According to r²SCAN0, CsOsF6 (R-3) has a largest spin moment on one atom of 2.397 μB.

At the HSE level, Ag2SiS3 (Cc) (-3% uniaxial strain along [010], other dimensions held) shows a calculated smallest direct gap of 2.587 eV, an energy relative to the unstrained cell of 5.961 meV/atom and a uniaxial stress, positive in tension of -2.987 GPa.